| compound | space group | system | theory | remark | birefringence n<sub>∥</sub> − n<sub>⊥</sub> relative to the optic axis | lab value |
|---|---|---|---|---|---|---|
| GeHf<sub>5</sub>N<sub>8</sub> | #216 | - | LDA | - | 0.000 | - |
| indium aluminum oxide InAlO<sub>3</sub> | #194 | - | PBE | doubtful | -0.049 | - |
| lanthanum yttrium oxide LaYO<sub>3</sub> | #156 | - | PBE | doubtful | -0.047 | - |
| zirconium nitride Zr<sub>3</sub>N<sub>4</sub> | #227 | - | r²SCAN+D3(BJ) | - | 0.000 | - |
| tetragonal PbTiO<sub>3</sub> | #99 | -0.75% [001] uniaxial strain | PBE | doubtful | -0.069 | - |
| rosiaite-type SrSb<sub>2</sub>O<sub>6</sub> | - | - | PBE | doubtful | -0.195 | - |
| zinc-blende CdS | #216 | at 8 gigapascals | PBEsol | - | 0.000 | CdS (hexagonal, P63mc) at ambient pressure: size of the birefringence = 0.023 (at 589 nm) |